First-principles data

With DFT (PBEsol), we obtain for Ga4NAs2Sb [I-42m] (remark: doubtful: the gap is so narrow that the bands may be inverted) an electron band mass of 0.03 m_e.
With DFT (PBEsol), we obtain for the (100) surface of CaNiSiGe2 [I4mm] (8.4 Å film) an electron work function of 4.19 eV.
Calculations on a neutral Hf-on-Al antisite (HfAl) (site 2 of 4) in Sc3HfAl8 [Cm] (supercell of 36 atoms) with HSE12s yield a DOS within ~0.4 eV of EF of 0.447 states/eV per atom.
With HISS, we obtain for a 2D form of TiTe5 [Cmcm] (number of layers: 2) (remark: doubtful) an electron work function of 4.40 eV.
With MACE-MPA-0 (machine-learned potential), we obtain for In5Ga2N7 [I-4m2] a formation energy from the elements of -0.08 eV atom⁻¹.
With r²SCAN+D3(BJ), we obtain for a neutral Bi-on-Ti antisite (BiTi) in ordered Hf0.75Ti0.25Bi [Pmmn] (supercell of 32 atoms) an average nearest-neighbor outward relaxation at the defect site of 0.164 angstrom and a largest host-atom relaxation distance of 0.304 angstrom.
With DFT (PBEsol), we obtain for Y2PdGe [Amm2] a DOS within ~0.2 eV of EF of 0.523 states/eV per atom and a mean magnitude of the group velocity on the Fermi surface of 3.257 10⁵ m/s.
With r²SCAN+SOC, we obtain for Pd5BiSe2 [I4/mmm] a DOS within ~0.2 eV of EF of 0.491 states/eV per atom.
Calculations on a neutral Co vacancy (VCo) (site 2 of 2) in CrFeCo2 [I-4m2] (supercell of 32 atoms) with DFT (r2SCAN) (remark: doubtful) yield a DOS within ~0.4 eV of EF of 0.795 states/eV per atom, a spin polarization near the Fermi level of -57.64 %, a net magnetic moment of the simulation cell (spin only) of 18.47 Bohr magnetons and a max. atomic spin moment ms of 3.031 Bohr magnetons.
With PET-MAD-S 1.6 (machine-learned potential), we obtain for a Bi dopant on a Sb site (BiSb) in Ba2Mg4Sn3Sb [P-4m2] (1 out of 4) a ΔE_sub of 0.27 eV.
Calculations on Ru2Ag3AuO10 [Pmm2] with rev-vdW-DF2 yield a calculated band gap of 0.00 eV.
Calculations on CaPtAuAl2 (100) [P4/nmm] (6.4 Å slab) with DFT (PBEsol) yield a specific surface energy of 1.15 J m-2.
Calculations on Zn substituting for Pd (next to 6 Hg and 3 La) in LaPdHg [P31m] (1 in 9) with DFT (r2SCAN) yield a ΔE_sub of 0.74 eV.
With hybrid DFT (HSE06), we obtain for a neutral Ba vacancy (VBa) in Ba2H3I [P-3m1] (supercell of 24 atoms) a calculated max. energy gap near EF of 3.692 eV and a calculated E_LUMO − E_HOMO of 3.692 eV.
Calculations on a 2D form of BiSb2GaTe6 [Cm] (number of layers: 2) with HSE06+D3 yield a valence band maximum below the vacuum level of 5.10 eV.
Calculations on ordered In0.5Al0.5Se (001) [C2/c] (7.4 Å slab) with hybrid DFT (HSE06) yield a valence band maximum below the vacuum level of 5.36 eV.
With DFT (r2SCAN), we obtain for the (001) surface of Ba2ScO4 [I4/mmm] (13.2 Å film) a specific surface energy of 0.53 J m-2.
Calculations on La2Ga2Sn [P4/mbm] with hybrid DFT (HSE06) yield a DOS within ~0.4 eV of EF of 0.417 states/eV per atom.
With DFT (PBEsol), we obtain for RhAg5Au3 [Imm2] a DOS within ~0.4 eV of EF of 0.502 states/eV per atom and a formation energy referenced to the I4/mmm phases of RhAu8 and RhAg8 of -42.85 meV per atom.
Calculations on V2Se3 [C2/m] with DFT (r2SCAN) yield a calculated band gap of 0.00 eV.
With hybrid DFT (HSE06), we obtain for a (100) film of Sc3PdO (about 9 Å thick (on the ordered crystal's own axes), with Bi for the outermost Sc) an electron work function of 4.11 eV.
Calculations on a neutral F vacancy (site 1 of 2) in Rb2PdAgF6 [I4/mmm] (30-atom cell, from the pure elements) with WC (remark: doubtful: it includes the strain energy of another functional's geometry) yield a ΔEf of 2.96 eV.
Calculations on Zr6FeSn2 [P-62m] with hybrid DFT (HSE06) yield a DOS within ~0.4 eV of EF of 0.704 states/eV per atom.
With DFT-LDA, we obtain for a 2D form of VSn2S4Se2 [C2/m] (number of layers: 2) (remark: doubtful: the cells may differ in a second way, such as a distortion that only some of them made, so their differences needn't come from the stated change) a calculated band gap of 0.00 eV.